| Crystal | Functional | ²E energy [eV] | ⁴T_2 Stokes shift [eV] | Luminescence photon energy ħω_em [eV] |
|---|---|---|---|---|
| Cr³⁺ in K2NaScF6 at P = 8 GPa | VASP and PySCF (embedded CASSCF) | 2.441 | 0.291 | 1.669 |